Calculated properties

Calculations on Ni solute at the Σ9 (114)[1-10] STGB in fcc Rh (substituting for Rh, 0.82 solute atoms per nm²) with DFT-LDA (remark: the functionals differ on the solute's moment) yield a magnetic moment of the Ni solute of 0.00 Bohr magnetons.